ordered In0.5Al0.5N (space group I-42d, tetragonal) / MACE-MPA-0 (machine-learned potential) / volume: 12.9 Å³ per atom
Al6P5As (space group P3m1) / GFN1-xTB (tight binding) / elastic stiffness coefficient c44: 29.16 GPa / VRH Poisson's ratio: 0.280 / theoretical Vickers hardness (H_v, empirical model): 5.363 GPa / longitudinal sound velocity v_l (polycrystalline): 6.785 km/s / transverse elastic wave velocity in the polycrystal: 3.751 km/s / Debye temperature from elastic constants: 447.7 K
ZnPbSeTe (space group Fmmm, orthorhombic), at p = 6 GPa / PBEsol / unit-cell parameter a: 7.264 Å / unit-cell parameter b: 8.980 Å / unit-cell parameter c: 11.00 Å / volumetric mass density: 8.869 g/cc / average nearest-neighbor distance: 2.859 Å / minimum distance from Pb to its nearest neighbors: 2.829 Å
Ti2SSe3 (space group P3m1) / PBE+D3(BJ) / volumetric mass density: 5.075 g/cc / average nearest-neighbor distance: 2.496 Å / unit-cell parameter a: 3.446 Å / unit-cell parameter c: 23.21 Å / average of the 6 shortest interatomic distances from the Ti site: 2.508 Å
Mn2MgSe4 (space group Fd-3m, cubic), (001)-layered antiferromagnetic order / PBE (remark: doubtful: it includes the strain energy of another functional's geometry) / total energy relative to the ferromagnetically initialized calculation: -224.1 meV per Mn atom
ordered Mg0.5Zn0.5O (space group C2/m, monoclinic), uniaxial ε_[100] = -3.6%, ε_⊥ = 0 / MACE-MPA-0 (machine-learned potential) / elastic strain energy: 12.42 meV atom⁻¹ / uniaxial tensile stress (negative in compression): -11.30 GPa
MnMoN2 (space group P-6m2), at 3 GPa / HSEsol / calculated E_g: 0.00 eV
Co3Ir (space group R-3m, rhombohedral) / r2SCAN (remark: doubtful: it includes the strain energy of another functional's geometry) / ΔE_f: 0.05 eV/atom